{"compound": "bixbyite indium oxide", "system": "substitutional C on the O site, charge +3, spin 1/2, about C1 symmetry, nucleus: In with 5 O at 2.11 to 2.18 Å, 3.32 Å from the atom with the most spin", "method": "DD-PBE0 on HSE06 geometries", "remark": "this charge is never the stable one", "indium-115 quadrupole coupling constant eQV_zz/h [MHz]": 136, "N↑ − N↓ in the atom's Voronoi cell [electrons]": 0.152}